Calculated properties

* rhombohedral AgRb₃Se₂ [#167]: r²SCAN+rVV10 mh (∥ ab) 19 m_e, effective hole mass along the crystallographic c axis 12 m_e